monoclinic PbSnAu₂Ag₂O₄ [C2] ((001)-plane biaxial strain: +0.5%) was studied in r²SCAN (remark: without LO-TO splitting), where its maximum zone-center phonon frequency (no LO-TO splitting) equals 552 cm-1.